- tetragonal Rh2TaMg (P4/mmm): AM05 density of states within about 0.4 eV of the Fermi level 0.724 states/eV per atom
- orthorhombic ordered Hf0.75Zr0.25Ru (Pmmm), neutral missing hafnium atom (v_Hf) (site 2 of 2), 32 atoms per supercell: r²SCAN density of states within about 0.4 eV of the Fermi level 0.283 states/eV per atom
- monoclinic Cu8Pt3 (C2/m): EV93 density of states within about 0.4 eV of the Fermi level 0.368 states/eV per atom
- theta-CuAl2 (I4/mcm): M11-L density of states within about 0.4 eV of the Fermi level 0.318 states/eV per atom